compound; symmetry; case; observed; theory; remark; result
Sn2SiGeO8; I-4, tetragonal; -; -; rigid-ion Morse (force field); without LO-TO splitting; highest optical phonon frequency at Γ 884 cm-1
Cr2RuO6; P4_2/mnm, tetragonal; -; -; PBE+U; -; "a 4.582 angstrom; c 9.028 angstrom"
HfC; Fm-3m; on the lattice of NbC; "unstrained HfC (B1 NaCl, Fm-3m): C11 = 500 GPa (298 K), C12 = 114 GPa (298 K), C44 = 180 GPa (298 K); unstrained HfC (Fm-3m): shear modulus = 193 GPa (300 K); unstrained HfC (rock salt, Fm-3m): Young's modulus = 424 GPa"; DFT (PBE); -; "DOS near E_F (about ±0.2 eV) 0.137 states/eV per atom; polycrystalline shear modulus in the Voigt-Reuss-Hill approximation 229.2 GPa; polycrystalline Young's modulus (Hill) 562.1 GPa; second-order elastic constant C11 736.5 GPa; second-order elastic constant C12 144.4 GPa; second-order elastic constant C44 193.1 GPa"
In2YLuO6; Imm2, orthorhombic; -; -; r2SCAN meta-GGA; -; "mass per unit volume 7.405 g cm⁻³; mean distance to the closest neighbouring atom 2.127 angstrom; a 5.712 angstrom; unit cell dimension b 8.428 angstrom; c 5.492 angstrom; avg. NN distance at the In site (6 neighbors) 2.165 angstrom"
Pb3Se2Te; C2/m, monoclinic; -; -; DFT-LDA; -; volume 29.1 Å3/atom
Pt2O; P-3m1, trigonal; -; -; DFT-LDA; -; volume 12.6 Å3/atom
HgY; Pm-3m, cubic; +2% (001) biaxial strain, out-of-plane dimension fixed; -; LDA (VWN); -; "DOS near E_F (about ±0.2 eV) 1.183 states/eV per atom; avg. Fermi velocity v_F 3.173 10⁵ m/s"
ordered CdS0.5Se0.5; P4/nmm, tetragonal; -; -; DFT-LDA; -; DOS near E_F (about ±0.2 eV) 0.218 states/eV per atom
ZrHfBa2O6; P4/mmm, tetragonal; -; -; LAK; -; electron effective mass 0.54 m0
Hf2Lu2O7 pyrochlore; -; -; -; SevenNet-0 (machine-learned potential); -; "polycrystalline shear modulus in the Voigt-Reuss-Hill approximation 94.43 GPa; polycrystalline Young's modulus (Hill) 241.2 GPa; second-order elastic constant C11 333.2 GPa; second-order elastic constant C12 104.2 GPa; second-order elastic constant C44 83.00 GPa; polycrystalline Poisson's ratio ν (Hill average) 0.277"
MgCdGa4O8; F-43m; -; -; DFT (PBE); -; "polycrystalline shear modulus in the Voigt-Reuss-Hill approximation 62.03 GPa; polycrystalline Young's modulus (Hill) 164.5 GPa; second-order elastic constant C11 204.2 GPa; second-order elastic constant C12 134.4 GPa; second-order elastic constant C44 91.14 GPa"
ordered Sn0.125Ge0.25Si0.625; P3m1, trigonal; +1.6% biaxial strain parallel to (0001); -; DFT (PBEsol); -; calculated band gap 0.00 eV
B3NP2; Imm2, orthorhombic; +3% (100) biaxial strain, out-of-plane dimension fixed; -; DFT (PBEsol); doubtful; "orientationally averaged electronic relative permittivity ε_r,∞ 8.673; n_∞ (orientational average) 2.945"
Cd5ZnS3Se3; P3m1; -; -; r2SCAN meta-GGA; -; "second-order elastic constant C13 40.48 GPa; second-order elastic constant C33 96.45 GPa; second-order elastic constant C44 14.72 GPa; polycrystalline Poisson's ratio ν (Hill average) 0.362; polycrystalline longitudinal elastic wave velocity v_l 3.981 km/s; transverse acoustic velocity v_T in polycrystalline form 1.853 km/s"
VMnMgO4; Cmcm, orthorhombic; -; -; PBE+U; -; magnetic moment per atom 0.57 Bohr magnetons per atom
CoFe3B4; Imm2, orthorhombic; -; -; DFT (PBEsol); -; magnetic moment per atom 0.50 Bohr magnetons per atom
TiCo2Al; P4/mmm; -3% uniaxial strain along [001]; unstrained TiCo2Al (Fm-3m): saturation moment per atom = 0.177 μB (at 4.2 or 5 K); DFT (PBEsol); -; magnetic moment per atom 0.15 Bohr magnetons per atom
ordered MnP0.5As0.5; Pmc2_1, orthorhombic; +0.75% biaxial strain parallel to (001); -; DFT (PBE); -; "DOS near E_F (about ±0.2 eV) 0.508 states/eV per atom; electron spin polarization in an energy window around E_F -51.29 %; highest spin moment of any atom 1.732 Bohr magnetons; E_strained − E_unstrained 1.094 meV per atom; average in-plane stress (tensile positive) 2.014 GPa"
FeCuOSe; P4/nmm, tetragonal; same cell size and shape as CuFeOS; -; rev-vdW-DF2; -; "DOS near E_F (about ±0.2 eV) 0.886 states/eV per atom; electron spin polarization in an energy window around E_F -9.73 %; highest spin moment of any atom 3.559 Bohr magnetons"
Mo2Zr2C3Si; P6_3mc, hexagonal; uniaxial [0001] strain of -1%; -; r2SCAN meta-GGA; -; "DOS near E_F (about ±0.4 eV) 0.354 states/eV per atom; E_strained − E_unstrained 1.205 meV per atom; uniaxial stress (+ tensile, − compressive) -2.799 GPa"
HfSSe; -; nanosheet; -; HSE06 hybrid DFT; -; calculated band gap 1.45 eV
ordered Ta0.5Nb0.5C; P-6m2, hexagonal; -; -; MACE-MPA-0 (machine-learned potential); -; ΔE_f -0.44 eV per atom
BaLaBiH8; C2; -; -; DFT (PBEsol); -; volume 13.7 Å3/atom
In3NAsSb; P3m1, trigonal; -; -; PET-MAD-S 1.6 (machine-learned potential); -; volume 25.5 Å3/atom